At the r²SCAN level, Co₇Al (space group Fm3̄m, #225) shows a length of lattice vector a of 7.086 Å, a crystal density of 8.206 g/cm³, an average nearest-neighbor distance ⟨dNN⟩ of 2.505 Å, a shortest bond length from Al to its first coordination sphere of 2.505 Å and a largest Al–ligand distance in the first coordination shell of 2.505 Å.
At the HSE level, Rb₂CdF₂I₂ (space group I4/mmm, #139) shows a bulk elastic modulus of 12 GPa.